First-principles data

| Formula | Space group | Method | Result |
|---|---|---|---|
| Ca7Pt2Ag2 | Imm2 | r²SCAN | mean Bader basin volume (Ca) 16.7 Å³; mean Bader basin volume (Pt) 48.5 Å³; mean Bader basin volume (Ag) 47.0 Å³ |
| InHf2Mg | P4/mmm | r²SCAN | mean Bader basin volume (Mg) 6.4 Å³; mean Bader basin volume (Hf) 23.6 Å³; mean Bader basin volume (In) 31.4 Å³ |